PET-OMAD-S (machine-learned potential) predicts that Sc5GeSeS4 (C2/m) has a GH of 50.35 GPa, a Hill Young's modulus EH of 123.7 GPa, a highest Gamma-point phonon wavenumber of the calculated cell of 305.8 cm⁻¹, a ΔE_mix vs. C2/m Sc5GeSe5 and C2/m Sc5GeS5 of -1.376 meV per atom, a Poisson's ratio (Hill) of 0.229 and a polycrystalline P-wave velocity of 6.065 km/s.
HSE06 predicts that Cr1 Hf2 Rh1(110) (P4/mmm) (6.8 Å thick layer) has a calculated band gap of 0.00 eV.
PBEsol predicts that a Sb(Pb) center in cheremnykhite (Pb3Zn3V2TeO14) (1 out of 6) has a total spin moment ms of the cell of 1 Bohr magnetons and a max. atomic spin moment ms of 0.143 Bohr magnetons.
PBEsol+SOC gives Ca1 Ga2 Ge1 Pd1(100) (I4mm) (4.1 Å thick layer) an electron work function of 3.69 eV.
PBEsol gives a Si(O) center in C-type Sc2O3 (1 out of 24) a substitution energy of 9.01 eV.
PBEsol predicts that Al1 Ga1 In1 N3 (P63mc) has a calculated largest Eg near the Fermi energy of 0.913 eV and a calculated E_LUMO − E_HOMO of 0.913 eV.
LDA gives Ir1 Mn1 Ti1 Zn1(110) (F-43m) (4.2 Å thick layer) (remark: doubtful: it includes the strain energy of another functional's geometry) a surface energy γ of 2.17 J/m^2.
LDA+U+SOC gives the (10-10) surface of EuCdSn (P63mc) (4.2 Å film) a calculated band gap of 0.00 eV.
PBEsol predicts that B2 Co1 Fe3 (Fmm2) has an E_f of -0.37 eV per atom.
r2SCAN gives B substituting for N in Cr3PtN (Pm-3m) (1 in 8) (remark: doubtful: the cells may be in different spin or electronic states, so their differences needn't come from the stated change) a total spin moment ms of the cell of 52.14 Bohr magnetons.
PBEsol predicts that Rh3Sn (Pm-3m) has an E_f of -0.25 eV per atom.
PBEsol predicts that Au1 Ni2 Pt3(110) (P4/mmm) (7.7 Å thick layer) has a calculated band gap of 0.00 eV.
LDA gives a Ge(Ga) center in Al5 As6 Ga1 (P-4m2) (1 out of 4) (remark: doubtful) a total spin moment ms of the cell of 0.000 Bohr magnetons and a max. atomic spin moment ms of 0.000 Bohr magnetons.
vdW-DF2 gives ordered GaAs0.8Sb0.2 (I-4) (remark: doubtful: it includes the strain energy of another functional's geometry) an E_f of -0.21 eV per atom.
HSE06 predicts that Hf1 Mo1 Si1 (P-62m) has a calculated band gap of 0.00 eV.
r2SCAN gives Fe1 Ir2 Mg1(110) (Fm-3m) (4.3 Å thick layer) (remark: doubtful) an electron work function of 4.29 eV.